Relaxed structures from a DFT study of N on Si's site at the Si core of the Frank partial of vacancy type in SiC (P63mc)

They can include metastable forms and reference structures, such as a clean host or a free molecule. Learned potentials proposed many of the starting structures, and made any amorphous part.

The defect in the dipole's cell (C360NSi359, charge +1), relaxed in r2SCAN:
720
Lattice="15.9459 -19.0004 0.0069 16.0182 19.0004 0.1043 0 0 12.3107" pbc="T T T"
Si 21.268 -10.88 0.048
C 15.939 -9.073 0.032
C 21.265 -8.977 0.06
Si 19.481 -8.433 0.055
Si 24.772 -8.03 0.108
C 14.202 -6.487 0.051
C 19.521 -6.544 0.093
Si 15.987 -5.928 0.071
Si 21.275 -5.846 0.07
Si 26.509 -5.244 0.099
C 16.034 -4.058 0.107
C 21.254 -3.998 0.095
C 10.711 -3.706 0.068
Si 17.794 -3.435 0.112
Si 12.55 -3.335 0.105
C 8.989 2.866 0.12
Si 21.251 3.986 0.148
C 10.687 5.608 0.117
Si 7.116 5.743 0.066
C 21.277 5.847 0.107
C 16.01 5.932 0.125
Si 12.453 6.381 0.12
Si 17.77 6.571 0.117
C 7.126 7.653 0.064
C 12.457 8.266 0.097
C 17.766 8.464 0.091
Si 10.649 8.692 0.086
Si 15.989 9.08 0.091
C 10.639 10.592 0.067
C 17.874 -1.564 0.152
C 12.693 -1.509 0.188
Si 10.982 -0.869 0.237
Si 16.132 -0.933 0.163
Si 21.356 -0.929 0.155
C 16.128 0.931 0.196
Si 19.543 1.547 0.224
Si 14.391 1.553 0.21
C 14.295 3.413 0.165
C 19.496 3.417 0.158
Si 10.734 3.746 0.155
Si 16.033 4.058 0.155
C 24.688 -6.121 0.262
C 11.044 0.92 0.296
C 21.283 0.902 0.306
Si 9.224 1.024 0.4
Si 6.355 0.231 1.222
C 4.492 -0.356 1.343
C 25.263 0.406 1.347
C 7.999 -3.316 1.406
C 2.626 -2.9 1.442
Si 4.457 -2.305 1.416
Si 0.791 0.326 1.423
C 16.783 -16.751 1.467
C 18.619 -14.197 1.519
C 13.232 -14.04 1.499
Si 15.031 -13.489 1.511
Si 20.407 -13.517 1.547
C 15.042 -11.57 1.542
C 9.73 -11.101 1.517
Si 13.285 -10.823 1.535
C 7.945 -8.387 1.5
Si 11.514 -8.147 1.538
C 6.164 -5.673 1.475
Si 7.97 -5.223 1.461
Si 24.215 -1.156 1.54
C 30.894 -0.304 1.535
Si 27.191 0.522 1.478
C 6.349 2.287 1.479
Si 2.665 2.879 1.468
C 20.403 -11.582 1.574
Si 18.607 -10.996 1.561
C 18.603 -9.094 1.581
C 13.268 -8.93 1.554
C 23.922 -8.772 1.601
Si 16.833 -8.456 1.577
Si 22.152 -8.29 1.595
C 16.857 -6.566 1.604
C 22.279 -6.362 1.61
C 11.523 -6.264 1.556
Si 18.619 -5.932 1.615
Si 13.342 -5.831 1.592
N 23.886 -5.672 1.601
C 18.649 -4.063 1.644
C 23.857 -4.116 1.599
C 13.4 -3.982 1.639
Si 20.392 -3.404 1.644
Si 9.818 -3.01 1.61
Si 25.483 -3.049 1.59
C 29.111 -2.928 1.565
C 27.363 2.511 1.561
Si 29.187 3.024 1.573
Si 8.038 3.307 1.633
Si 23.878 3.794 1.577
C 8.029 5.221 1.619
C 23.933 5.64 1.588
Si 25.754 6.001 1.6
Si 9.778 6.096 1.647
Si 20.416 6.507 1.643
C 9.794 7.986 1.629
Si 7.979 8.352 1.606
C 15.117 8.426 1.635
C 20.417 8.39 1.621
Si 23.994 8.723 1.608
Si 13.324 8.946 1.631
Si 18.654 9.078 1.625
C 13.312 10.847 1.608
C 18.639 10.977 1.606
Si 11.509 11.311 1.602
Si 22.201 11.416 1.601
Si 16.856 11.635 1.603
C 11.511 13.224 1.588
C 16.837 13.558 1.582
Si 13.229 14.098 1.58
Si 18.638 14.175 1.575
Si 14.976 16.76 1.553
Si 15.183 -3.416 1.651
C 15.279 -1.552 1.7
C 20.485 -1.55 1.686
Si 13.551 -0.913 1.726
Si 18.727 -0.937 1.696
Si 16.961 1.563 1.734
C 11.68 3.324 1.707
C 16.898 3.439 1.697
C 22.095 3.35 1.692
Si 13.41 3.994 1.698
Si 18.644 4.054 1.692
C 13.368 5.849 1.664
C 18.642 5.93 1.659
Si 15.124 6.539 1.659
C 9.951 -1.178 1.805
C 13.57 0.929 1.758
C 18.7 0.926 1.754
Si 11.83 1.508 1.809
Si 22.171 1.506 1.882
C 8.765 -0.067 2.047
C 7.282 -0.557 2.611
Si 24.483 1.259 2.825
C 24.688 -6.121 2.937
Si 7.18 -2.509 2.9
Si 3.567 0.306 2.916
C 14.041 -16.692 3.003
Si 15.874 -16.096 3.012
C 15.914 -14.171 3.046
Si 12.381 -13.299 3.043
Si 8.847 -7.848 3.039
C 8.834 -5.948 3.018
Si 5.312 -4.946 3.006
C 5.345 -3.002 2.966
C 1.718 -0.323 2.952
C 28.062 -0.272 3.038
C 3.586 2.239 2.998
Si 5.404 2.908 3.026
Si 17.713 -13.555 3.061
C 17.719 -11.635 3.092
C 12.383 -11.385 3.07
Si 15.942 -10.969 3.086
Si 21.268 -10.88 3.117
Si 10.637 -10.569 3.059
C 15.939 -9.073 3.108
C 21.265 -8.976 3.12
C 10.601 -8.678 3.07
Si 14.18 -8.366 3.1
Si 19.481 -8.433 3.12
Si 24.771 -8.03 3.096
C 14.202 -6.487 3.127
C 19.521 -6.544 3.129
Si 15.987 -5.928 3.145
Si 10.663 -5.57 3.095
Si 26.508 -5.244 3.091
C 10.711 -3.706 3.145
Si 22.996 -3.371 3.138
C 26.494 -3.331 3.123
Si 28.163 -2.322 3.095
C 23.153 -1.481 3.095
Si 29.965 0.358 3.071
C 24.7 3.078 3.09
Si 26.544 3.321 3.11
C 5.383 4.874 3.079
C 26.601 5.243 3.134
Si 7.116 5.743 3.145
Si 23.075 6.328 3.138
C 7.126 7.654 3.143
C 23.077 8.202 3.145
C 10.639 10.592 3.141
C 21.302 10.847 3.143
C 15.969 10.984 3.146
Si 14.171 11.556 3.142
Si 19.537 11.588 3.141
C 14.144 13.498 3.122
C 19.526 13.508 3.119
Si 15.929 14.191 3.118
C 15.901 16.119 3.095
Si 17.728 16.753 3.083
Si 21.275 -5.846 3.159
C 16.034 -4.058 3.183
C 21.254 -3.998 3.175
Si 17.794 -3.435 3.19
Si 12.55 -3.335 3.182
C 17.873 -1.564 3.231
Si 16.132 -0.933 3.241
Si 21.358 -0.93 3.227
C 8.989 2.866 3.198
C 14.295 3.413 3.241
C 19.497 3.416 3.236
Si 10.734 3.746 3.233
Si 21.251 3.988 3.225
Si 16.033 4.058 3.232
C 10.687 5.608 3.195
C 21.277 5.848 3.184
C 16.01 5.932 3.202
Si 12.453 6.381 3.198
Si 17.77 6.571 3.193
C 12.456 8.266 3.175
C 17.766 8.464 3.168
Si 10.648 8.692 3.166
Si 21.321 8.956 3.155
Si 15.989 9.08 3.168
C 12.693 -1.509 3.266
Si 10.982 -0.869 3.315
C 16.128 0.931 3.273
Si 19.546 1.546 3.303
Si 14.391 1.553 3.287
C 11.044 0.92 3.373
C 21.288 0.9 3.384
Si 9.224 1.024 3.478
Si 6.355 0.231 4.3
C 4.492 -0.356 4.421
C 25.25 0.447 4.419
C 16.783 -16.751 4.545
Si 7.97 -5.223 4.539
C 7.999 -3.316 4.484
C 2.626 -2.9 4.52
Si 4.456 -2.305 4.494
Si 0.79 0.325 4.501
Si 2.665 2.879 4.545
C 18.619 -14.197 4.596
C 13.233 -14.039 4.577
Si 15.032 -13.488 4.589
Si 20.407 -13.515 4.624
C 15.043 -11.569 4.619
C 20.405 -11.58 4.648
C 9.731 -11.1 4.595
Si 18.609 -10.994 4.637
Si 13.286 -10.822 4.613
C 13.268 -8.93 4.632
C 7.945 -8.386 4.578
Si 11.515 -8.146 4.615
C 11.523 -6.264 4.634
C 6.164 -5.673 4.553
Si 23.839 -5.707 4.644
C 29.102 -2.93 4.64
Si 24.226 -1.12 4.612
C 30.892 -0.305 4.613
Si 27.184 0.529 4.554
C 6.349 2.288 4.557
C 27.364 2.516 4.638
C 11.451 13.213 4.643
Si 13.202 14.094 4.647
Si 14.971 16.757 4.63
C 18.606 -9.091 4.654
C 23.925 -8.728 4.663
Si 16.834 -8.456 4.652
Si 22.116 -8.303 4.676
C 16.861 -6.566 4.675
C 22.114 -6.435 4.694
Si 18.628 -5.935 4.686
Si 13.343 -5.831 4.669
C 18.652 -4.064 4.719
C 13.401 -3.982 4.717
C 23.849 -3.899 4.679
Si 15.183 -3.416 4.728
Si 20.395 -3.402 4.726
Si 9.818 -3.01 4.688
Si 25.502 -2.98 4.67
Si 29.187 3.025 4.651
Si 8.038 3.307 4.711
Si 23.879 3.795 4.653
C 8.029 5.22 4.696
C 23.934 5.641 4.664
C 13.37 5.846 4.74
C 18.641 5.931 4.736
Si 25.755 6.002 4.678
Si 9.775 6.098 4.725
Si 15.124 6.539 4.736
Si 20.415 6.508 4.721
C 9.793 7.987 4.706
Si 7.982 8.38 4.678
C 15.118 8.426 4.711
C 20.416 8.391 4.699
Si 23.994 8.724 4.685
Si 13.325 8.945 4.709
Si 18.654 9.078 4.702
C 13.308 10.848 4.683
C 18.638 10.977 4.683
Si 11.499 11.3 4.678
Si 22.201 11.416 4.679
Si 16.855 11.635 4.681
C 16.836 13.557 4.66
Si 18.637 14.175 4.653
C 15.279 -1.553 4.778
C 20.491 -1.547 4.763
Si 13.551 -0.914 4.803
Si 18.731 -0.936 4.773
C 13.57 0.928 4.836
C 18.7 0.926 4.831
Si 16.961 1.563 4.811
C 11.68 3.323 4.784
C 16.898 3.439 4.775
C 22.094 3.354 4.768
Si 13.411 3.993 4.775
Si 18.643 4.055 4.77
C 9.951 -1.178 4.883
Si 11.83 1.508 4.887
Si 22.169 1.511 4.965
C 8.765 -0.067 5.125
C 7.282 -0.557 5.689
Si 24.476 1.272 5.907
C 5.344 -3.002 6.044
Si 7.18 -2.509 5.977
C 1.717 -0.324 6.03
Si 3.566 0.306 5.993
C 14.041 -16.692 6.08
Si 15.874 -16.096 6.09
C 15.914 -14.171 6.123
Si 17.714 -13.554 6.139
Si 12.382 -13.297 6.12
C 12.384 -11.384 6.147
Si 10.637 -10.569 6.137
C 10.602 -8.677 6.148
Si 8.847 -7.848 6.117
C 8.834 -5.949 6.096
Si 5.311 -4.946 6.085
C 28.057 -0.271 6.115
Si 29.962 0.358 6.148
C 3.586 2.239 6.076
Si 5.404 2.909 6.104
C 17.72 -11.633 6.169
Si 15.944 -10.968 6.163
Si 21.265 -10.884 6.198
C 15.941 -9.072 6.184
C 21.255 -8.993 6.206
Si 14.181 -8.365 6.177
Si 19.474 -8.434 6.204
Si 24.799 -8.046 6.211
C 14.204 -6.487 6.203
C 19.486 -6.546 6.227
C 24.796 -6.174 6.182
Si 15.99 -5.929 6.221
Si 21.233 -5.863 6.237
Si 10.664 -5.571 6.173
Si 26.512 -5.267 6.207
C 10.711 -3.706 6.223
Si 22.991 -3.321 6.218
C 26.492 -3.34 6.205
Si 28.158 -2.328 6.176
C 23.155 -1.429 6.185
C 24.7 3.088 6.17
Si 26.545 3.324 6.188
C 5.383 4.877 6.156
C 26.602 5.246 6.212
Si 7.118 5.749 6.221
Si 23.075 6.328 6.216
C 7.129 7.662 6.218
C 23.077 8.203 6.222
C 17.766 8.465 6.246
Si 10.66 8.679 6.243
Si 21.321 8.956 6.233
Si 15.989 9.08 6.246
C 10.66 10.562 6.22
C 21.302 10.847 6.221
C 15.967 10.984 6.223
Si 14.167 11.554 6.219
Si 19.536 11.587 6.219
C 14.127 13.496 6.194
C 19.524 13.508 6.197
Si 15.919 14.19 6.192
C 15.897 16.118 6.172
Si 17.726 16.752 6.16
C 16.035 -4.059 6.26
C 21.255 -4.001 6.253
Si 17.795 -3.437 6.267
Si 12.551 -3.335 6.26
C 17.875 -1.565 6.307
C 12.693 -1.51 6.344
Si 16.134 -0.934 6.318
Si 21.358 -0.915 6.307
C 8.989 2.866 6.276
C 14.295 3.412 6.319
C 19.494 3.42 6.314
Si 10.734 3.746 6.311
Si 21.25 3.989 6.303
Si 16.033 4.058 6.31
C 10.688 5.607 6.272
C 21.277 5.849 6.262
C 16.01 5.932 6.279
Si 12.458 6.375 6.275
Si 17.77 6.572 6.271
C 12.466 8.255 6.252
Si 10.982 -0.869 6.392
C 16.128 0.931 6.35
Si 14.391 1.552 6.364
Si 19.54 1.551 6.38
C 11.045 0.92 6.451
C 21.277 0.912 6.462
Si 9.224 1.025 6.555
Si 6.355 0.231 7.377
C 4.491 -0.356 7.499
C 25.258 0.457 7.499
C 16.782 -16.752 7.623
C 6.164 -5.673 7.631
Si 7.971 -5.223 7.617
C 7.999 -3.316 7.561
C 2.624 -2.901 7.598
Si 4.455 -2.305 7.572
Si 0.789 0.325 7.578
Si 27.186 0.532 7.632
C 6.348 2.289 7.634
Si 2.665 2.879 7.623
C 18.618 -14.197 7.674
C 13.234 -14.037 7.654
Si 15.032 -13.487 7.667
Si 20.407 -13.517 7.703
C 15.044 -11.568 7.697
C 20.404 -11.584 7.729
C 9.731 -11.099 7.673
Si 18.609 -10.995 7.717
Si 13.287 -10.821 7.691
C 18.602 -9.094 7.736
C 13.27 -8.929 7.71
Si 16.832 -8.456 7.732
C 7.944 -8.387 7.656
Si 11.516 -8.146 7.693
C 11.525 -6.264 7.712
Si 13.346 -5.831 7.747
Si 25.498 -2.977 7.747
C 29.104 -2.932 7.72
Si 24.229 -1.104 7.694
C 30.891 -0.306 7.69
C 27.366 2.519 7.716
Si 29.188 3.027 7.728
Si 23.879 3.798 7.732
C 23.934 5.644 7.743
C 11.48 13.213 7.744
C 16.829 13.557 7.737
Si 13.206 14.091 7.735
Si 18.633 14.175 7.73
Si 14.97 16.757 7.708
C 23.926 -8.743 7.756
Si 22.119 -8.308 7.751
C 16.849 -6.567 7.76
C 22.119 -6.439 7.767
Si 18.61 -5.936 7.77
Si 23.861 -5.718 7.757
C 18.649 -4.064 7.799
C 13.402 -3.982 7.795
C 23.849 -3.9 7.754
Si 15.185 -3.417 7.806
Si 20.395 -3.403 7.799
Si 9.818 -3.01 7.765
C 20.492 -1.545 7.84
Si 8.038 3.308 7.788
C 22.094 3.356 7.846
Si 18.642 4.056 7.848
C 8.028 5.223 7.774
C 13.371 5.843 7.819
C 18.641 5.932 7.814
Si 25.755 6.003 7.755
Si 9.777 6.097 7.803
Si 15.125 6.537 7.814
Si 20.415 6.508 7.799
C 9.796 7.982 7.784
Si 7.984 8.375 7.761
C 15.121 8.425 7.79
C 20.416 8.391 7.777
Si 23.994 8.723 7.763
Si 13.328 8.941 7.787
Si 18.653 9.078 7.78
C 13.314 10.843 7.763
C 18.636 10.977 7.761
Si 11.507 11.296 7.757
Si 22.201 11.416 7.757
Si 16.852 11.635 7.759
C 15.28 -1.553 7.855
Si 13.552 -0.914 7.881
Si 18.731 -0.936 7.851
C 13.571 0.928 7.914
C 18.697 0.927 7.909
Si 16.959 1.563 7.889
C 11.68 3.323 7.862
C 16.897 3.44 7.853
Si 13.411 3.991 7.853
C 9.951 -1.178 7.96
Si 11.83 1.508 7.965
Si 22.167 1.513 8.039
C 8.765 -0.067 8.203
C 7.282 -0.557 8.766
Si 24.478 1.271 8.986
C 5.344 -3.002 9.121
Si 7.18 -2.509 9.055
C 1.717 -0.324 9.107
Si 3.566 0.306 9.071
C 14.041 -16.691 9.158
Si 15.874 -16.096 9.167
C 15.914 -14.171 9.201
Si 17.714 -13.554 9.217
Si 12.382 -13.297 9.198
C 17.72 -11.634 9.249
C 12.384 -11.384 9.225
Si 15.944 -10.968 9.242
Si 10.637 -10.569 9.215
C 10.602 -8.677 9.225
Si 8.847 -7.848 9.195
C 8.834 -5.949 9.173
Si 10.664 -5.571 9.25
Si 5.311 -4.946 9.161
C 28.059 -0.271 9.193
Si 29.962 0.358 9.226
C 3.586 2.239 9.154
Si 5.404 2.909 9.182
C 5.383 4.876 9.236
Si 17.726 16.752 9.238
Si 21.265 -10.884 9.277
C 15.941 -9.072 9.266
C 21.255 -8.993 9.286
Si 14.181 -8.365 9.257
Si 19.474 -8.434 9.282
Si 24.8 -8.046 9.304
C 14.204 -6.487 9.286
C 19.486 -6.546 9.306
C 24.796 -6.174 9.329
Si 15.99 -5.929 9.305
Si 21.233 -5.863 9.302
Si 26.512 -5.266 9.295
C 16.035 -4.059 9.34
C 21.255 -4 9.328
C 10.711 -3.706 9.3
Si 17.796 -3.437 9.345
Si 12.551 -3.335 9.338
Si 22.991 -3.321 9.289
C 26.491 -3.339 9.284
Si 28.158 -2.328 9.255
C 23.155 -1.428 9.268
C 24.7 3.087 9.25
Si 26.545 3.324 9.265
C 26.602 5.245 9.29
Si 7.118 5.749 9.301
C 21.277 5.848 9.34
Si 23.076 6.327 9.295
Si 17.77 6.572 9.35
C 7.129 7.662 9.3
C 23.077 8.202 9.301
C 12.466 8.255 9.33
C 17.766 8.465 9.325
Si 10.66 8.679 9.319
Si 21.321 8.956 9.311
Si 15.989 9.08 9.324
C 10.66 10.562 9.299
C 21.302 10.847 9.298
C 15.967 10.984 9.303
Si 14.167 11.554 9.298
Si 19.536 11.587 9.296
C 14.127 13.496 9.282
C 19.524 13.508 9.273
Si 15.919 14.19 9.275
C 15.898 16.118 9.25
C 17.875 -1.565 9.385
C 12.693 -1.509 9.421
Si 16.133 -0.934 9.396
Si 21.357 -0.915 9.385
C 16.128 0.931 9.429
Si 14.391 1.552 9.443
C 8.989 2.866 9.353
C 14.295 3.412 9.398
C 19.494 3.42 9.391
Si 10.734 3.746 9.389
Si 21.251 3.988 9.381
Si 16.033 4.058 9.388
C 10.688 5.607 9.351
C 16.01 5.932 9.358
Si 12.458 6.375 9.353
Si 10.982 -0.869 9.47
C 11.045 0.92 9.529
C 21.276 0.912 9.538
Si 19.539 1.551 9.457
Si 9.224 1.025 9.632
Si 6.355 0.231 10.455
C 7.999 -3.316 10.638
Si 4.456 -2.305 10.649
C 4.492 -0.356 10.576
C 25.259 0.446 10.578
C 16.783 -16.751 10.7
C 13.233 -14.039 10.732
Si 15.032 -13.488 10.744
C 7.945 -8.386 10.733
C 6.164 -5.673 10.708
Si 7.97 -5.223 10.694
C 2.626 -2.9 10.675
Si 0.79 0.326 10.655
Si 27.188 0.529 10.71
C 6.349 2.288 10.712
Si 2.665 2.879 10.701
C 18.619 -14.197 10.752
Si 20.407 -13.516 10.782
C 15.043 -11.569 10.775
C 20.404 -11.58 10.81
C 9.73 -11.101 10.75
Si 18.609 -10.994 10.796
Si 13.286 -10.822 10.768
C 18.606 -9.091 10.818
C 13.268 -8.93 10.788
C 23.925 -8.728 10.85
Si 16.834 -8.456 10.813
Si 22.116 -8.303 10.827
Si 11.515 -8.146 10.771
C 16.861 -6.566 10.845
C 22.114 -6.435 10.839
C 11.523 -6.264 10.789
Si 13.343 -5.831 10.825
C 23.848 -3.898 10.829
Si 9.818 -3.01 10.843
Si 25.501 -2.979 10.825
C 29.103 -2.93 10.801
Si 24.225 -1.116 10.776
C 30.892 -0.305 10.768
C 27.365 2.516 10.793
Si 29.188 3.026 10.806
Si 23.88 3.792 10.812
C 23.934 5.639 10.823
Si 25.754 6.001 10.833
Si 7.982 8.38 10.844
Si 23.994 8.723 10.841
C 13.308 10.848 10.843
C 18.638 10.977 10.839
Si 11.499 11.3 10.836
Si 22.201 11.416 10.834
Si 16.855 11.635 10.836
C 11.452 13.213 10.845
C 16.836 13.557 10.814
Si 13.202 14.094 10.823
Si 18.637 14.175 10.807
Si 14.971 16.757 10.786
Si 18.628 -5.935 10.854
Si 23.838 -5.706 10.87
C 18.652 -4.064 10.879
C 13.401 -3.982 10.872
Si 15.183 -3.416 10.884
Si 20.396 -3.401 10.872
C 15.279 -1.553 10.932
C 20.491 -1.546 10.918
Si 18.73 -0.936 10.928
Si 8.038 3.307 10.865
C 11.68 3.323 10.94
C 16.897 3.439 10.931
C 22.095 3.351 10.925
Si 13.411 3.993 10.932
Si 18.643 4.055 10.926
C 8.029 5.22 10.851
C 13.37 5.846 10.899
C 18.641 5.931 10.892
Si 9.775 6.098 10.881
Si 15.124 6.539 10.893
Si 20.415 6.508 10.877
C 9.794 7.987 10.862
C 15.118 8.426 10.869
C 20.416 8.39 10.855
Si 13.325 8.945 10.864
Si 18.654 9.078 10.858
C 9.951 -1.178 11.038
Si 13.551 -0.914 10.959
C 13.57 0.928 10.992
C 18.698 0.926 10.987
Si 11.83 1.508 11.042
Si 16.96 1.563 10.967
Si 22.167 1.505 11.115
C 8.765 -0.067 11.28
C 7.282 -0.557 11.844
Si 7.18 -2.509 12.132
Si 3.567 0.307 12.148
Si 24.481 1.255 12.065
C 14.041 -16.692 12.235
Si 15.875 -16.096 12.245
Si 5.312 -4.946 12.239
C 5.345 -3.002 12.199
C 1.718 -0.323 12.185
C 3.586 2.239 12.231
C 15.914 -14.171 12.279
Si 17.713 -13.555 12.294
Si 12.381 -13.299 12.275
C 17.719 -11.635 12.326
C 12.383 -11.385 12.302
Si 15.942 -10.969 12.32
Si 10.636 -10.569 12.292
C 10.601 -8.678 12.303
Si 14.18 -8.366 12.334
Si 8.847 -7.848 12.272
C 8.834 -5.949 12.251
Si 10.663 -5.57 12.328
Si 28.164 -2.322 12.335
C 28.063 -0.271 12.271
Si 29.965 0.359 12.304
Si 5.404 2.908 12.259
C 24.699 3.074 12.332
Si 26.544 3.319 12.344
C 5.383 4.874 12.313
Si 15.929 14.191 12.349
C 15.902 16.119 12.327
Si 17.728 16.753 12.315
Si 22.995 -3.369 12.368
C 26.495 -3.332 12.364
C 23.148 -1.477 12.359
C 26.6 5.241 12.367
Si 23.075 6.327 12.372
C 23.077 8.202 12.378
Si 21.321 8.956 12.389
C 21.302 10.847 12.376
C 15.969 10.984 12.38
Si 14.171 11.556 12.375
Si 19.537 11.588 12.374
C 14.144 13.498 12.354
C 19.526 13.508 12.351
